DFT results

cubic VCu3 in No. 221
functional: MS1
density of states within about 0.2 eV of the Fermi energy: 0.639 states/eV per atom
average electron speed at the Fermi level: 3.479 10⁵ m/s
spin polarization near EF: 10.56 %
maximum atom-resolved spin moment: 2.308 μB

tetragonal KBaSc2O6 in No. 123
functional: DFT-r2SCAN
density of states within about 0.2 eV of the Fermi energy: 1.320 states/eV per atom

cubic CdSn in No. 221
functional: LDA+SOC
density of states within about 0.2 eV of the Fermi energy: 0.491 states/eV per atom

orthorhombic TaNb3AsBi3 in No. 25, uniaxial [010] strain of +1.2%
functional: optPBE-vdW
density of states within about 0.2 eV of the Fermi energy: 0.315 states/eV per atom
E_strain: 0.869 meV per atom
uniaxial normal stress (compression negative): 1.004 GPa

cubic MgYInCu in No. 216, cell parameters taken from MgYAgCu
functional: DFT (LDA)
density of states within about 0.2 eV of the Fermi energy: 0.331 states/eV per atom
average electron speed at the Fermi level: 7.603 10⁵ m/s

tetragonal HfAgGa2 in No. 123, cell parameters taken from NbAgGa2
functional: DFT-PBEsol
density of states within about 0.2 eV of the Fermi energy: 0.308 states/eV per atom
orientationally averaged unscreened plasma frequency: 5.493 eV
in-plane Drude plasma frequency: 4.958 eV
c-axis Drude plasma frequency: 6.430 eV
ρ0λ averaged over transport directions: 13.28 10⁻¹⁶ Ω m²
ρ0λ within the basal plane: 16.84 10⁻¹⁶ Ω m²

tetragonal Cr4Ru in No. 87, (001)-plane biaxial strain: -2%
functional: rVV10
density of states within about 0.2 eV of the Fermi energy: 1.159 states/eV per atom

TiNi2Ge in P63/mmc
functional: LAK
density of states within about 0.2 eV of the Fermi energy: 0.671 states/eV per atom

monoclinic In2GaAsSb2 in No. 8
functional: PBEsol+D3(BJ)
density of states within about 0.2 eV of the Fermi energy: 0.406 states/eV per atom

tetragonal Ni4GaAl3 in No. 123
functional: TPSS
density of states within about 0.2 eV of the Fermi energy: 0.427 states/eV per atom

RuP in Pnma
functional: DFT-PBEsol
density of states within about 0.2 eV of the Fermi energy: 0.535 states/eV per atom

gamma-TiCu, (110)-plane biaxial strain: -1.5%
functional: DFT (LDA)
density of states within about 0.2 eV of the Fermi energy: 0.605 states/eV per atom
average electron speed at the Fermi level: 3.887 10⁵ m/s